Computed values

V_O + N near the interface of a-Al2O3 on bixbyite In2O3(001), d_int = 1.2 Å (in a-Al2O3, from interface #1); HISS (remark: one site in one model; a lower structure may be missing; includes a wider rearrangement of the stack; not checked against measurements); passivation reaction energy with respect to N2 molecules, with the Fermi level at midgap of bixbyite In2O3 (negative = exothermic): 2.28 eV; passivation reaction energy (negative if exothermic) from NH3, releasing 3/2 H2 (Fermi level at mid-gap of bixbyite In2O3): 3.50 eV